Calculated properties

At the r2SCAN+rVV10 level, YbNaSe2 (space group P63/mmc) shows a nearest neighbours (Yb–Se) of 2.83 Å and a nearest neighbours (Na–Se) of 3.02 Å.

At the r2SCAN level, Rh6YSb4 (space group P-6m2) shows a nearest neighbours (Rh–Sb) of 2.56 Å and a nearest neighbours (Y–Sb) of 3.20 Å.

According to r2SCAN, HfNiCsS3 (space group Cmcm) has a nearest neighbours (Ni–S) of 2.26 Å, a nearest neighbours (Hf–S) of 2.57 Å and a nearest neighbours (Cs–S) of 3.48 Å.

According to r2SCAN+rVV10, SnIn4S4 (space group Pa-3) has a nearest neighbours (In–S) of 2.49 Å and a nearest neighbours (In–Sn) of 2.78 Å.

According to r2SCAN+rVV10, SnPtS4 (space group C2/m) has a nearest neighbours (Pt–S) of 2.39 Å and a nearest neighbours (Sn–S) of 2.55 Å.

According to r2SCAN+rVV10, LiNpSn2Cl8 (space group P-1) has a nearest neighbours (Li–Cl) of 2.50 Å, a nearest neighbours (Sn–Cl) of 2.58 Å and a nearest neighbours (Np–Cl) of 2.72 Å.

At the r2SCAN level, Pb2OSe (space group Pnma) shows a nearest neighbours (Pb–O) of 2.34 Å and a nearest neighbours (Pb–Se) of 2.86 Å.

According to r2SCAN, BiAuZr6 (space group Pm-3) has a nearest neighbours (Zr–Zr) of 2.71 Å, a nearest neighbours (Zr–Au) of 3.11 Å and a nearest neighbours (Zr–Bi) of 3.15 Å.

According to r2SCAN, ZnPb2F6 (space group P42/ncm) has a nearest neighbours (Zn–F) of 1.99 Å and a nearest neighbours (Pb–F) of 2.49 Å.

At the r2SCAN level, Zn5Pt6Ni (space group Immm) shows a nearest neighbours (Pt–Zn) of 2.61 Å and a nearest neighbours (Ni–Pt) of 2.65 Å.

At the r2SCAN level, NaLa2PaO6 (space group R3) shows a nearest neighbours (Pa–O) of 2.18 Å, a nearest neighbours (La–O) of 2.37 Å and a nearest neighbours (Na–O) of 2.45 Å.

According to r2SCAN, In3Ir2ZrY2 (space group Amm2) has a nearest neighbours (Zr–Ir) of 2.74 Å, a nearest neighbours (Ir–In) of 2.91 Å and a nearest neighbours (Y–Ir) of 2.94 Å.